DFT results

aqueous peracetic acid with HF oxidizing the Ge-Ge bond of the germanium model cluster GeH(GeH3)2-GeH3 (one-step oxidation mechanism, with 3 additional explicit waters, etchant as a preformed complex at 1 M) was studied in r2SCAN-D4/SMD//B3LYP-D4 (remark: this method missed its lab check; another saddle is lower in this method; B3LYP-D4 and ωB97M-V disagree, so the saddle may be misplaced; ωB97M-V's barriers for Ge and SiGe are far above those from measured etch rates), where its Gibbs energy barrier at 25 °C (largest rise from the reactants or any minimum reached first) equals 95.1 kJ/mol and its log10 of the Eyring rate per bond in s⁻¹ (25 °C, 1 mol/L of preassociated etchant) equals -3.9. Within ωB97M-V/C-PCM//B3LYP-D4, the aqueous cleavage of the Si-N bond of Si(NH2)F2-NHSiH3 (a cluster model of silicon nitride) by H2PO4⁻ (3 further explicit waters, etchant at 1 mol/L, an alternative to the lowest path found, associative path) (remark: this method missed its lab check; the vibrations don't confirm a saddle; ωB97M-V's Si-N barriers are far below those from measured etch rates) is found to have a Gibbs energy barrier at 25 °C (largest rise from the reactants or any minimum reached first) of 42.9 kJ/mol. Within r2SCAN-D4/SMD//B3LYP-D4, SiH(OSiH3)(SiH3)-SiH3 as a cluster model of native oxide on Si, Si-Si bond oxidized by H2O2(aq) with NH3(aq) (stepwise oxidation mechanism, with 3 additional explicit waters, etchant as a preformed complex at 1 M) (remark: this method missed its lab check) is found to have a Gibbs energy barrier at 25 °C (largest rise from the reactants or any minimum reached first) of 31.8 kJ/mol and a log10 of the Eyring rate per bond in s⁻¹ (25 °C, 1 mol/L of preassociated etchant) of 7.2. the aqueous cleavage of the Si-N bond of Si(OSiH3)2(NH2)-NHSiH3 (a cluster model of silicon oxynitride) by OH⁻ with N(CH3)4⁺ (3 further explicit waters, etchant at 1 mol/L, its parts already together, an alternative to the lowest path found, associative path) was studied in LC-ωPBE-D3(BJ)/SMD//B3LYP-D4 (remark: this method missed its lab check; ωB97M-V's Si-N barriers are far below those from measured etch rates), where its Gibbs energy barrier at 25 °C (largest rise from the reactants or any minimum reached first) equals 69.4 kJ/mol. the aqueous oxidation of the Si-Si bond of SiF3-SiH2BH3⁻ (a cluster model of boron-doped silicon) by H2O2 (multistep oxidation in 1 M etchant with 3 extra explicit solvent waters) was studied in r2SCAN-D4/SMD//B3LYP-D4 (remark: this method missed its lab check), where its Gibbs energy barrier at 25 °C (largest rise from the reactants or any minimum reached first) equals 47.9 kJ/mol and its log10 of the Eyring rate per bond in s⁻¹ (25 °C, 1 mol/L of etchant) equals 4.4. the Si(SiH3)3–Br + HF reaction in water (Si–Br cleavage, cluster model of Si following a halogen etch) (associative attack at 1 molar etchant, with 3 more water molecules included explicitly) was studied in LC-ωPBE-D3(BJ)/SMD//B3LYP-D4 (remark: this method missed its lab check), where its Gibbs energy barrier at 25 °C (largest rise from the reactants or any minimum reached first) equals 32.1 kJ/mol and its log10 of the Eyring rate per bond in s⁻¹ (25 °C, 1 mol/L of etchant) equals 7.2. Within LC-ωPBE-D3(BJ)/SMD//B3LYP-D4, the aqueous cleavage of the Si-Si bond of Si(OH)3-SiH2CH3 (a cluster model of carbon-doped silicon) by HF (associative attack at 1 molar etchant, with 3 more water molecules included explicitly) (remark: this method missed its lab check) is found to have a Gibbs energy barrier at 25 °C (largest rise from the reactants or any minimum reached first) of 121.5 kJ/mol and a log10 of the Eyring rate per bond in s⁻¹ (25 °C, 1 mol/L of etchant) of -8.5. the aqueous cleavage of the Mo-O bond of MoO2(OH)-OMoO2OH (a cluster model of MoO3) by HF (6 further explicit waters, etchant at 1 mol/L, an alternative to the lowest path found, a path on which the metal first binds the new group) was studied in PBE0-D3(BJ)/SMD//B3LYP-D4 (remark: this method missed its lab check; the metal has fewer neighbors than in many solids, so may react far more easily than its film; the metal may hold too few waters; ωB97M-V's barriers on metals are below measured ones; forms with a further bridge, which can be much lower, were left out), where its Gibbs energy barrier at 25 °C (largest rise from the reactants or any minimum reached first) equals 38.9 kJ/mol. the aqueous cleavage of the Ta-N bond of TaO(OH)2-NHTaO(OH)2 (a cluster model of the oxidised surface of a nitride of Ta) by HF2⁻ (3 further explicit waters, etchant at 1 mol/L, a path on which the metal first binds the new group) was studied in ωB97M-V/SMD//B3LYP-D4 (remark: this method missed its lab check; the metal has fewer neighbors than in many solids, so may react far more easily than its film; the metal may hold too few waters; ωB97M-V's barriers on metals are below measured ones; forms with a further bridge, which can be much lower, were left out), where its Gibbs energy barrier at 25 °C (largest rise from the reactants or any minimum reached first) equals 45.9 kJ/mol and its log10 of the Eyring rate per bond in s⁻¹ (25 °C, 1 mol/L of etchant) equals 4.8. Within r2SCAN-D4/SMD//B3LYP-D4, aqueous H2O2/HCl oxidation of the edge SiH2-Si bond on an H-terminated Si10 cage representing Si(100) (one-step oxidation mechanism, with 3 additional explicit waters, etchant as a preformed complex at 1 M) (remark: this method missed its lab check; another saddle is lower in this method) is found to have a Gibbs energy barrier at 25 °C (largest rise from the reactants or any minimum reached first) of 102.2 kJ/mol and a log10 of the Eyring rate per bond in s⁻¹ (25 °C, 1 mol/L of preassociated etchant) of -5.1. Within ωB97M-V/C-PCM//B3LYP-D4, the aqueous cleavage of the Ti-N bond of Ti(NH2)3-NHTi(NH2)3 (a cluster model of a nitrogen-rich nitride of Ti) by HF with H3O⁺ (1 M pre-complexed etchant, +3 explicit H2O, new metal-ligand bond forms first) (remark: this method missed its lab check; the metal has fewer neighbors than in many solids, so may react far more easily than its film; the metal may hold too few waters; ωB97M-V's barriers on metals are below measured ones; forms with a further bridge, which can be much lower, were left out) is found to have a Gibbs energy barrier at 25 °C (largest rise from the reactants or any minimum reached first) of 51.6 kJ/mol and a log10 of the Eyring rate per bond in s⁻¹ (25 °C, 1 mol/L of preassociated etchant) of 3.8. the reaction in which H2O2 oxidizes the Si-Si bond of the silicon model cluster SiH2(SiH3)-SiH3 in water (multistep oxidation in 1 M etchant with 2 extra explicit solvent waters) was studied in ωB97M-V/SMD//B3LYP-D4 (remark: this method missed its lab check), where its Gibbs energy barrier at 25 °C (largest rise from the reactants or any minimum reached first) equals 118.5 kJ/mol, its log10 of the Eyring rate per bond in s⁻¹ (25 °C, 1 mol/L of etchant) equals -8.0 and its log10 of the second-order Eyring rate constant per bond in L mol⁻¹ s⁻¹ (25 °C, dilute limit) equals -8.0.